rMS-RPBEl gives SrLaCo (001) in Cmcm (9.8 Å thick) an average DOS within approximately ±0.2 eV of the Fermi level of 0.922 states/eV per atom.
HSE06 hybrid DFT gives Sr3YZn4 (110) in P4/mmm (5.3 Å thick) (remark: doubtful) an average DOS within approximately ±0.2 eV of the Fermi level of 0.631 states/eV per atom.